Calculated properties

Formula & System & Method & Remark & Result \\
\hline
clean monoclinic HfO2(001) surface & C atom (in C2H5O; bonded to 2 H, O and C) of reacted Si(OEt)4 (split into C6H15O3Si (on Hf and O) and C2H5O (on Hf)), coverage = 0.95/nm2 & HSE06 ΔSCF on r²SCAN+rVV10 geometries & not checked against measurements; the surface is metastable, as it has a lower form; other products may be lower & core-level C 1s binding-energy shift (relative to C bonded to 2 H, O and C in gaseous Si(OEt)4) -0.21 eV \\
surface of dried amorphous SiO2, with exposed Si atoms under strain and 1.4 free OH per square nanometre & C atom (bonded to 3 H and N; C-N 1.45 Å; one of 3 alike) of intact adsorbed Hf(NEtMe)4, coverage = 0.69/nm2 & HSE06 ΔSCF on r²SCAN+rVV10 geometries & not checked against measurements; one small patch, and a learned potential made the glass; the surface is metastable, as it has a lower form; at best metastable, as a reacted form is lower & core-level C 1s binding-energy shift (relative to C bonded to 3 H and N in gaseous Hf(NEtMe)4, a mean over 4 such atoms) 0.31 eV \\
nitrogen-containing SiO2 on the ±(0001) surfaces of 4H-SiC & C atom (bonded to 1 O at 1.47 Å and 3 Si at 1.93 to 1.98 Å; 2.5 Å from the defect's centre; 0.6 Å into the 4H-SiC from the interface at the C face (000-1) of 4H-SiC) at interstitial H (charge +1; 2.3 Å into the 4H-SiC from the interface at the C face (000-1) of 4H-SiC) in a stack & r²SCAN ΔSCF on HSE06 geometries & atoms' shifts narrowly missed their lab check; one small model of the interface; not converged with the cell's size & core-level C 1s binding-energy shift (relative to the mean line inside the 4H-SiC without the defect) 2.91 eV \\
OH-terminated α-Al2O3(1-102) with terminal and bridging OH densities of 4.1 and 4.1 nm⁻², respectively & C atom (in C5H7O2; bonded to 3 H and C; one of 2 alike) of reacted acetylacetone (enol) (split into C5H7O2 (on Al) and H (on O)), coverage = 0.82/nm2 & r²SCAN ΔSCF on r²SCAN+rVV10 geometries & not checked against measurements; other products may be lower & core-level C 1s binding-energy shift (relative to C bonded to 3 H and C in gaseous Hacac, a mean over 2 such atoms) -0.86 eV; initial-state part of the C 1s shift (relative to C bonded to 3 H and C in gaseous Hacac, a mean over 2 such atoms) 0.08 eV; final-state (screening) part of the C 1s shift (relative to C bonded to 3 H and C in gaseous Hacac, a mean over 2 such atoms) -0.94 eV \\
Ru(0001), with a quarter layer of O in hcp hollows (2×2) & C atom (bonded to 2 H, C and P) of intact adsorbed BuPO3H2, coverage 0.57 per nm² & RPBE ΔSCF on r²SCAN+rVV10 geometries & not checked against measurements & core-level C 1s binding-energy shift (relative to C bonded to 2 H, C and P in gaseous BuPO3H2, after adding the adsorbate-free surface's work function) -0.58 eV \\
Mo(110) with one threefold-site O atom per two top-layer Mo atoms (2×1 periodicity) & C atom (in C4H9S; bonded to 2 H and 2 C; one of 2 alike) of reacted BuSH (split into C4H9S (on Mo) and H (on Mo)), coverage = 0.89/nm2 & r²SCAN ΔSCF on r²SCAN+rVV10 geometries & not checked against measurements; other products may be lower; the hole is probably overscreened in this small cell & core-level C 1s binding-energy shift (relative to C bonded to 2 H and 2 C in gaseous BuSH, the lower in binding energy of 2 such, after adding the adsorbate-free surface's work function) -0.90 eV; initial-state part of the C 1s shift (relative to C bonded to 2 H and 2 C in gaseous BuSH, the lower in binding energy of 2 such, after adding the adsorbate-free surface's work function) 0.58 eV; final-state (screening) part of the C 1s shift (relative to C bonded to 2 H and 2 C in gaseous BuSH, the lower in binding energy of 2 such, after adding the adsorbate-free surface's work function) -1.48 eV \\
hydroxylated m-ZrO2(-111) slab with 4.5 bridge-bonded OH per nm² of surface & C atom (in C5H9O2; bonded to 3 H and C; one of 3 alike) of reacted tBuCOOH (split into C5H9O2 (on Zr) and H (on O)), coverage = 0.75/nm2 & PBEsol ΔSCF on r²SCAN+rVV10 geometries & not checked against measurements; other products may be lower & core-level C 1s binding-energy shift (relative to C bonded to 3 H and C in gaseous tBuCOOH, a mean over 3 such atoms) -0.86 eV \\
Ir(111) with a quarter monolayer of O adsorbed at fcc hollows in a (2×2) pattern & C atom (bonded to 2 C and 2 Co) of intact adsorbed dicobalt hexacarbonyl tert-butylacetylene, coverage = 0.98/nm2 & PBEsol ΔSCF on r²SCAN+rVV10 geometries & not checked against measurements; at best metastable, as a reacted form is lower & core-level C 1s binding-energy shift (relative to C bonded to 2 C and 2 Co in gaseous CCTBA, after adding the adsorbate-free surface's work function) -0.90 eV \\
clean W(110) surface & C atom (in C4H10O2P; bonded to 3 H and C) of reacted BuPO3H2 (split into C4H10O2P (on W) and OH (on W)), coverage = 0.67/nm2 & PBEsol ΔSCF on r²SCAN+rVV10 geometries & not checked against measurements; other products may be lower & core-level C 1s binding-energy shift (relative to C bonded to 3 H and C in gaseous BuPO3H2, after adding the adsorbate-free surface's work function) -1.16 eV \\
adsorbate-free Si(100) with buckled Si-Si dimers in a p(2×2) arrangement & C atom (bonded to 2 H, N and C; C-N 1.50 Å, C-C 1.52 Å; one of 2 alike) of intact adsorbed Hf(NEtMe)4, coverage = 0.42/nm2 & PBEsol ΔSCF on r²SCAN+rVV10 geometries & not checked against measurements & core-level C 1s binding-energy shift (relative to C bonded to 2 H, N and C in gaseous Hf(NEtMe)4) -0.03 eV \\